DFT results

Within PBE0-D3(BJ)/SMD//B3LYP-D4 with no outer waters, the aqueous conversion of [Fe(CN)(H2O)5]²⁺ (octahedral, sextet, ligand bound by 1 C) to [Fe(HCN)(OH)(H2O)5]²⁺ (pentagonal bipyramidal, sextet, ligand bound by 1 N, protonated at C) (balanced by liquid water; ligand, in any protonation state: cyanide) (remark: not checked against measurements) is found to have a standard Gibbs energy change at 25 °C of 22.1 kJ/mol.
Within r2SCAN + Landauer transport, B substituting for Si at the Σ5 (310)[001] symmetric tilt grain boundary in fluorite CoSi2 (solute coverage of 1.12 nm⁻²) (remark: this method missed its lab check on pure metals' clean boundaries; a lower structure may exist; may not be converged) is found to have a specific resistance added to the clean boundary's of 0.36 fΩ m², a specific resistance of 2.71 fΩ m², a mean electron reflection probability of 68.3 % and a Landauer conductance per area of 0.2520 ×10¹⁵ S/m².
Tris(acetylacetonato)ruthenium adsorbed on a full inhibitor layer of bis(dimethylamino)dimethylsilane (bound by SiMe2(NMe2)2 + H* → SiC4H12N* + C2H7N; 2.1 per nm²) on amorphous SiO₂ surface bearing 4.1 OH groups per nm² (surface cell area 1.45 nm²) was studied in transition-state theory on r2SCAN+rVV10 (remark: not checked against measurements; crowded by its periodic images; one patch of a glass that a learned potential made; the slab has a lower form; with estimated vibrations), where its Arrhenius activation energy of molecular desorption (250 °C) equals 0.79 eV, its log10 of the prefactor of molecular desorption in s⁻¹ (250 °C) equals 19.3, its log10 of the rate constant of molecular desorption in s⁻¹ (150 °C) equals 9.9, its log10 of the rate constant of molecular desorption in s⁻¹ (250 °C) equals 11.7 and its log10 of the rate constant of molecular desorption in s⁻¹ (350 °C) equals 12.9.
Within PBEsol, the close-packed B-type step (triangular microfacet) on the (111) surface of Ir (iridium) (#225) (7-fold coordinated Ir atom (neighbors within 3.25 Å) on the stepped (331) surface with 5.5 Å wide terraces and unreconstructed single-layer steps) is found to have an outward displacement from the bulk site (normal to the vicinal surface) of -0.15 Å, a mean change in its bond lengths from the bulk of -2.4 % and a centre of its occupied d states (relative to the Fermi level) of -2.92 eV.
the electron-induced dipolar dissociation of gaseous CF₂ into F⁻ and CF⁺ was studied in ωB97M-V//ωB97X-D3(BJ) (remark: not checked against measurements), where its thermochemical threshold energy at 0 K equals 11.13 eV.
The reaction H* + H* → H2(g) (recombinative desorption) at the two atoms of one dimer (Si-H and Si-H) on otherwise clean Si(001)-2×1, strained by −3.0% in its plane (2.22 nm² cell) was studied in transition-state theory on rev-vdW-DF2//r2SCAN+rVV10 (remark: r2SCAN+rVV10 missed its lab check on barriers), where its log10 of the rate constant of crossing the barrier in s⁻¹ (400 °C) equals -3.2, its log10 of the rate constant of crossing the barrier in s⁻¹ (600 °C) equals 0.6, its log10 of the rate constant of crossing the barrier in s⁻¹ (800 °C) equals 3.0 and its log10 of the rate constant of crossing the barrier in s⁻¹ (1000 °C) equals 4.7.
an O vacancy near the interface of HfO2/SiO2 on Si(001) (3.5 Å into the amorphous HfO2 from interface 2, the first interface of SiO2 with HfO2, at a site bonded to 3 Hf) was studied in HSE06 (remark: one site in one model; one charge is only metastable; the defect moves or rebonds away from this site; a nearby site is lower; a lower state of another sort isn't counted; a lower structure may be missing; this method missed its lab check), where its transition level above valence band of Si (+2/+1) equals 2.48 eV, its transition level below conduction band of Si (+2/+1) equals -1.36 eV, its transition level above valence band of amorphous SiO2 (+2/+1) equals 5.99 eV, its transition level below conduction band of amorphous SiO2 (+2/+1) equals 1.49 eV, its transition level above valence band of amorphous HfO2 (+2/+1) equals 5.67 eV and its transition level below conduction band of amorphous HfO2 (+2/+1) equals -0.12 eV.
Within r2SCAN+rVV10, the etch step *TiCl2 + HCl(g) → *TiCl2-Cl + H (on 1 O) (HCl splitting its H-Cl bond) on rutile TiO₂(110) slab chlorinated to 2.6 terminal Cl and 2.6 bridging Cl per square nanometer (initial-state bond distances from one Ti at the site: 1.83, 1.84, 1.96 and 2.01 Å to O, 2.47 and 2.50 Å to Cl, surface cell of 1.15 nm²) (remark: not checked against measurements; includes the strain of a crowded layer; other bonds change too; sensitive to the slab's thickness; the product isn't quite the equation's) is found to have a reaction energy (from the separated reactants to the product) of -0.27 eV.
Within ωB97X-D3(BJ), gaseous TaCl4⁻ (triplet, anion of: tantalum tetrachloride) (remark: a ground state's spin is unsure) is found to have a zero-point energy of 0.101 eV, a lowest harmonic wavenumber of 19 cm-1 and a highest harmonic wavenumber of 339 cm-1.
Within PBEsol, Li migration by the interstitial mechanism in monoclinic HfO2 (P21/c) (path: the lowest for long-range travel within one plane, charge +1) (remark: not checked against measurements) is found to have a lowest principal value of the saddle's elastic dipole less the ground state's orientation average (positive if it expands the crystal) of -5.0 eV, a middle principal value of the saddle's elastic dipole less the ground state's orientation average (positive if it expands the crystal) of 8.0 eV and a highest principal value of the saddle's elastic dipole less the ground state's orientation average (positive if it expands the crystal) of 9.9 eV.
The band of the Si-N stretch of NH2 bonded to Hf and Si (mixed with the motion of the slab's own bonds; 4 modes per cell) at the reacting site after the step N-HfCl3* + NH3 → N-HfCl2(NH2)* + HCl (earlier: HfCl4 binds at N-H and loses Cl as HCl) on β-Si3N4(0001) with 6.0 NH2 and 6.0 NH per nm² (1.5 nm² cell) was studied in PBEsol (remark: not checked against measurements; the product may have lower forms; less sure, as it couples to atoms that were held), where its infrared intensity (per cell, field normal to the surface) equals 31 km/mol.
Within ωB97M-V/C-PCM//B3LYP-D4, the aqueous oxidation of the Ge-Ge bond of GeH2(GeH3)-GeH3 (a cluster model of germanium) by H2O2 with NH3 (3 extra explicit H2O, preassociated etchant at 1 mol/L, concerted oxidation) (remark: this method missed its lab check; probably too high, as this functional overestimates saddles with a long O-O bond) is found to have a Gibbs energy of the transition state relative to the separated reactants (2 Ge-O bonds form, Ge-Ge breaks and O-O breaks, 25 °C) of 151.3 kJ/mol.
the W monovacancy in 2% biaxially tensile-strained freestanding single-layer 2H-WSe₂ was studied in dielectric-dependent range-separated hybrid r2SCAN (remark: such values missed their lab check), where its transition level above valence band (-1/-2) equals 2.17 eV, its transition level below conduction band (-1/-2) equals 0.12 eV and its transition level relative to the vacuum level (-1/-2) equals -3.68 eV.
Within HSE06, near-interfacial V_O in an amorphous HfO₂/InGaZnO₄ bilayer, both layers amorphous (distance to interface 2 = 5.2 Å, in a-InGaZnO₄, nearest neighbors 1 × Ga, 2 × In) (remark: one site in one model; this method missed its lab check) is found to have an isotropic In-115 hyperfine coupling of the atom with the most spin (charge state +1) of 5339.9 MHz.
HF attack on a Ge(GeH₃)₂(OH)-SiH₃ cluster representing SiGe with Ge–Si bond rupture in aqueous medium (reactants plus 3 explicit H2O, etchant conc. 1 M, direct non-adduct route) was studied in r2SCAN-D4/SMD//B3LYP-D4 (remark: this method missed its lab check), where its Gibbs energy of the reactant complex relative to the separated reactants (25 °C) equals 15.1 kJ/mol, its Gibbs energy of the transition state relative to the separated reactants (Ge-F forms, Ge-Si breaks and 2 H transfers, 25 °C) equals 146.6 kJ/mol and its Gibbs energy of the product complex relative to the separated reactants (25 °C) equals -3.6 kJ/mol.
Within ωB97M-V//ωB97X-D3(BJ), gaseous GaCl2(py) (name: dichloro(pyridine)gallium) (remark: not checked against measurements) is found to have an adiabatic electron affinity (the anion is in loosely held pieces) of 2.46 eV.
A Ga atom (bonded to 5 O; 2.86 Å from the defect) at interstitial H (charge +1; as a hydroxyl; nearest metals In at 2.8 Å, Ga at 2.9 Å, In at 2.9 Å, In at 3.1 Å and In at 3.1 Å) in amorphous ternary oxide containing indium and gallium in a mole ratio of 3 to 1 was studied in r2SCAN (remark: not checked against measurements; a learned potential made the glass; includes a lasting rearrangement of the glass; without the cell's charged background, about 0.2 eV higher per unit of positive charge; with the core hole its sign may differ), where its initial-state Ga 1s binding-energy shift (relative to its element's mean in the defect-free film) equals 0.14 eV and its initial-state Ga 1s binding-energy shift (relative to the same atom without the defect) equals 0.03 eV.
A Si atom (bonded to 3 Si at 2.36 to 2.41 Å; 2.3 Å from the defect's centre; 3.2 Å into the Si from the interface) at a Si vacancy (charge 0; 1.8 Å into the Si from the interface) in a stack of Si₄O₅N₂/Si(001) was studied in HSE06 (remark: one small model of the interface; atoms move off their sites), where its intrinsic-atomic-orbital (IAO) charge of Si (ground state) equals -0.28 e.
the reactant complex of the gas-phase reaction Si(CH3)3(N(CH3)2) + Si(NH2)(OSiH3)3 → Si(CH3)3(NHSi(OSiH3)3) + HN(CH3)2 (singlet; second reactant: a molecular model of an amino group on oxide; surface modeled: silicon oxynitride) was studied in r2SCAN-D4//ωB97X-D3(BJ) (remark: not checked against measurements), where its enthalpy at 298 K relative to the separated reactants equals -32.0 kJ/mol.
the gas-phase reaction GeH3Br → GeH2 + HBr was studied in CCSD(T)//ωB97M-V (remark: not checked against measurements; the saddle lies below the separated products), where its activation enthalpy at 298 K (one step) equals 212.7 kJ/mol.
N₂O on hydroxylated hexagonal La₂O₃(0001) at 10.0 OH nm⁻² (not dissociated, surface concentration 0.83E14 cm-2) was studied in HSE06-D3//r2SCAN+rVV10 (remark: not checked against measurements; one of several forms of this termination; the surface is metastable, as it has a lower form), where its adsorption energy (negative if bound) equals -0.32 eV.
TiN (titanium nitride) (#225) (under [111] uniaxial tensile stress) was studied in r2SCAN (remark: past the first instability in r2SCAN), where its volume change (at 17.5% tensile strain) equals 10.7 %, its volume change (at 20% tensile strain) equals 12.5 %, its volume change (at 22.5% tensile strain) equals 14.5 %, its volume change (at 25% tensile strain) equals 16.4 %, its volume change (at 27.5% tensile strain) equals 18.5 % and its volume change (at 30% tensile strain) equals 20.6 %.
Within r2SCAN-D4/SMD//B3LYP-D4, the aqueous oxidation of the Si-H bond of Si(SiH3)2(OH)-H (a cluster model of silicon) by H2O2 (3 further explicit waters, etchant at 1 mol/L, an alternative to the lowest path found, one-step oxidation) (remark: this method missed its lab check) is found to have a Gibbs energy barrier at 25 °C (largest rise from the reactants or any minimum reached first) of 84.9 kJ/mol.
scission of surface-bound CF₃C(O)CC(O)CF(O)O into surface-bound CF₃C(O)CCO and OCFO on Cu(111) was studied in harmonic transition-state theory on r2SCAN+rVV10//rev-vdW-DF2 (remark: the same calculation in rev-vdW-DF2 missed its lab check on barriers), where its log10 of the forward rate constant in s⁻¹ (200 °C) equals 6.4, its log10 of the forward rate constant in s⁻¹ (300 °C) equals 7.7, its log10 of the forward rate constant in s⁻¹ (400 °C) equals 8.5 and its log10 of the backward rate constant in s⁻¹ (300 °C, per site at unit coverages) equals -3.6.
the loss of SH from Y(SH)₃ to give Y(SH)₂ in the gas phase was studied in B2GP-PLYP-D3(BJ)//ωB97X-D3(BJ) (remark: not checked against measurements), where its bond dissociation energy at 0 K equals 4.03 eV.
the activated complex through which NH₃ oxidatively adds to Co(CH₂CHCH₂)(CO)₂ in the gas phase to yield CoH(CH₂CHCH₂)(NH₂)(CO)₂ (on the singlet potential energy surface) was studied in ωB97X-D3(BJ), where its N-H distance (breaking bond) equals 1.66 Å, its N-H Mayer bond order (breaking bond) equals 0.30, its Co-N distance (forming bond) equals 1.97 Å, its Co-N Mayer bond order (forming bond) equals 0.72, its Co-H distance (forming bond) equals 1.45 Å and its Co-H Mayer bond order (forming bond) equals 0.61.
Within HSE06 on r2SCAN geometries, an O atom (bonded to 1 In, 1 Ga and 2 Zn at 1.85 to 2.53 Å) in InGaZnO₄ (amorphous) (melt-quench model no. 8, without defects) (remark: such values missed their lab check; a learned potential made the glass) is found to have a quadrupole coupling C_Q of ¹⁷O of -2.99 MHz.
Within HSE06 ΔSCF on r2SCAN+rVV10 geometries, a surface Al atom (bonded to 3 O, and to F of the adsorbate; 0.3 Å above the adsorbate-free surface's top heavy atom) beside intact adsorbed WF6 on bare α-Al2O3(0001) (coverage 0.73 per nm²) (remark: its lab check passed, but had no case like this; partly dissociated, with a bond stretched by over 18%; its calibration, in a metal, may not carry over; at best metastable, as a reacted form is lower; a bond of the surface opens) is found to have a core-level Al 2p3/2 binding energy (from the vacuum level of the adsorbate-free surface, calibrated to one measured line) of 78.79 eV.
H_i in an a-SiO₂ stack between TiN(001) electrodes with 1.7 O/nm² in excess (at interface 1, 2.0 Å away from the last atomic plane of the electrode, 8.6×10¹³ cm⁻²) was studied in r2SCAN (remark: one site in one model; only its sign was checked against measurements), where its shift of the electron barrier (positive if the effective work function rises) equals 0.26 eV.
Within transition-state theory with Eckart tunneling on ωB97M-V//ωB97X-D3(BJ), the gas-phase reaction Ti(N(CH3)2)4 + cyclo[CH2SiH2CH2SiH2] → Ti(CH2SiH2CH2SiH2N(CH3)2)(N(CH3)2)3 (second reactant: a molecular model of a carbosilane ring of two Si; surface modeled: a low-k organosilicate) (remark: not checked against measurements; another of the model's groups binds in the highest saddle, which may lie too low) is found to have a log10 of the rate constant in cm³ molecule⁻¹ s⁻¹ (100 °C, high-pressure limit) of -27.2, a log10 of the rate constant in cm³ molecule⁻¹ s⁻¹ (200 °C, high-pressure limit) of -25.0, a log10 of the rate constant in cm³ molecule⁻¹ s⁻¹ (300 °C, high-pressure limit) of -23.6 and a log10 of the rate constant in cm³ molecule⁻¹ s⁻¹ (400 °C, high-pressure limit) of -22.5.
tetragonal HfO₂:Ce (P42/nmc, Ce at 6.25% of cations) (in-plane lattice fixed to the polar phase's (001) plane at -2% biaxial strain, most stable orientation of this phase, one Hf₃₀Ce₂O₆₄ special quasirandom structure) was studied in r2SCAN+rVV10, where its mean Bader charge of Ce equals 2.42 e, its mean Bader charge of Hf equals 2.73 e and its mean Bader charge of O equals -1.36 e.
Within optB86b-vdW, a mirror-symmetric MoS₂/WS₂/MoS₂ trilayer in the AbA/BcB/AbA configuration (stacking written from the bottom layer up, anion sites capitalized, lattice mismatch fully accommodated by strain) (remark: not checked against measurements) is found to have a spacing between the facing atomic planes of layers 1 and 2 (from the bottom) of 3.056 Å and a spacing between the facing atomic planes of layers 2 and 3 (from the bottom) of 3.056 Å.